First-principles data

* Ca2ZnN2 (space group I4/mmm), (110) surface, 10.0 Å film: PET-OMat-S (machine-learned potential) surface energy 0.56 J m⁻²